## AlMe3 adsorbed on amorphous SiO2 with 4.1 Si-CH3 per nm², non-dissociative adsorption, θ = 0.69 nm⁻²
HSE06-D3//r2SCAN+rVV10 results
remark: not checked against measurements; one small patch, and a learned potential made the glass; counts from the monomer, though the vapour can be largely dimers; at best metastable, as a reacted form is lower in r2SCAN+rVV10
Ead (negative values indicate attraction to the surface): -0.85 eV

## TiCl₄ adsorbate on a bare α-Al₂O₃(11̄02) slab, non-dissociative adsorption, θ = 0.82 nm⁻²
ωB97M-V//r2SCAN+rVV10 results
remark: not checked against measurements
Ead (negative values indicate attraction to the surface): -3.10 eV

## atomic fluorine on chlorine-terminated silicon (100) (2×1) with one chlorine per dimer atom, θ = 0.85 nm⁻²
r2SCAN+rVV10 results
remark: not checked against measurements; a bond of the surface opens
Ead (negative values indicate attraction to the surface): -3.79 eV
adsorption energy relative to ½ F₂: -2.93 eV

## ZrCl₄/NiAl(110), clean surface, non-dissociative adsorption, θ = 1.08 nm⁻²
vdW-DF2 results
remark: the same calculation in r2SCAN+rVV10 missed its lab check
Ead (negative values indicate attraction to the surface): -0.74 eV

## SiF3 adsorbed on bare Cu(111), coverage 1.14 per nm², intact
vdW-DF2 results
remark: the same calculation in r2SCAN+rVV10 missed its lab check
Ead (negative values indicate attraction to the surface): -1.90 eV

## ZrCl₄ on the fluorinated rutile TiO₂(110) surface carrying 5.2 terminal and 5.2 bridging F atoms per nm², non-dissociative adsorption, θ = 0.87 nm⁻²
ωB97M-V//r2SCAN+rVV10 results
remark: not checked against measurements; depends on the slab's thickness; the surface is metastable, as it has a lower form
Ead (negative values indicate attraction to the surface): -0.71 eV

## Cl(ads) on Ru(0001)
rev-vdW-DF2 results
remark: this method missed its lab check
adsorption energy, with more negative values meaning stronger binding: -4.03 eV
formation energy with HCl(g) and H₂(g) as reference states: -1.75 eV

## CH₂NH on Mo(321)
r2SCAN+rVV10//rev-vdW-DF2 results
remark: the same calculation in rev-vdW-DF2 missed its lab check
adsorption energy, with more negative values meaning stronger binding: -2.97 eV
formation energy E_f with respect to gaseous CH₄, NH₃ and H₂: -0.28 eV

## AlCl₃ on clean Ir(111), non-dissociative adsorption, θ = 0.98 nm⁻²
RPA@PBEsol//r2SCAN+rVV10 results
remark: not checked against measurements; counts from the monomer, though the vapour can be largely dimers
Ead (negative values indicate attraction to the surface): -1.74 eV

## COS adsorbed on hydroxylated monoclinic HfO2(-111), with 2.3 terminal OH and 2.3 bridging OH per nm², coverage 0.76 per nm², intact
rev-vdW-DF2//r2SCAN+rVV10 results
remark: not checked against measurements; at best metastable, as a reacted form is lower in r2SCAN+rVV10
Ead (negative values indicate attraction to the surface): -0.48 eV

## atomic H adsorbed on β-Si3N4(0001) with 6.0 F and 6.0 NH per nm², θ = 0.67 nm⁻²
ωB97M-V//r2SCAN+rVV10 results
remark: not checked against measurements
Ead (negative values indicate attraction to the surface): 0.04 eV
adsorption energy relative to ½ H₂: 2.40 eV

## ZrCl4 adsorbed on a free monolayer of MoS2, coverage 0.72 per nm², intact
HSE06-D3//r2SCAN+rVV10 results
remark: not checked against measurements
Ead (negative values indicate attraction to the surface): -0.77 eV

## adsorbed SiH₄ on the O-terminated TiN(111) surface, where O fully occupies the next N layer and every third O carries one H, non-dissociative adsorption, θ = 1.08 nm⁻²
rev-vdW-DF2 results
remark: not checked against measurements; an idealized termination
Ead (negative values indicate attraction to the surface): -0.29 eV